DFT (PBE) gives the (0001) face of Mo2As2O (#166) (film 6.3 angstroms in thickness) a D(E) averaged from about 0.2 eV below to about 0.2 eV above EF of 0.997 states/eV per atom.